Q: What does r²SCAN give for interstitial hydrogen in amorphous gallium tin zinc oxide (Ga:Sn:Zn = 1:2:4) (q = 0, d(H–Zn) = 1.74 Å, d_min(H···O) = 2.41 Å) (remark: a learned potential made the glass)?
A: The H Bader charge is -0.12 e.

Task: estimate the r²SCAN result for a H_i center in Ta [P42/mnm] (a further low-energy defect structure, 4 Ta adjacent to the H atom, which lies 1.93 Å from the closest ideal Ta site).
Answer: H Bader charge -0.68 e and volume of the H atom's Bader basin 4.8 Å³